{"compound": "tetragonal Sr2Sb", "space_group": "I4/mmm, No. 139", "method": "r2SCAN+rVV10", "n(Sb 5s) per atom summed over filled states": 1.8, "centroid of the occupied Sb 5s PDOS (E_F = 0) [eV]": -9.26, "n(Sb 5p) per atom summed over filled states": 5.0, "centroid of the occupied Sb 5p PDOS (E_F = 0) [eV]": -2.42}
{"compound": "cubic Pt7Ir", "space_group": "Fm-3m, No. 225", "method": "r²SCAN", "n(Ir 5d) per atom summed over filled states": 7.9, "centroid of the occupied Ir 5d PDOS (E_F = 0) [eV]": -3.06, "n(Pt 5d) per atom summed over filled states": 8.9, "centroid of the occupied Pt 5d PDOS (E_F = 0) [eV]": -3.58}